According to DFT (PBE), Ba2Hf2P3Br3 (space group P-6m2) has an energy of formation of -1.27 eV per atom.

At the DFT (LDA) level, Ga4PAs2Sb (space group R3m) shows an energy of formation of -0.27 eV per atom.